## Si substituting for Cu at the metastable form of the Σ5 (310)[001] symmetric tilt grain boundary in θ-CuAl2, substituting on the most compressed Cu site, one solute atom per 0.91 nm²
r2SCAN meta-GGA results
remark: not checked against measurements
impurity segregation energy with respect to a substitutional lattice site in bulk CuAl₂ (negative if bound): 0.05 eV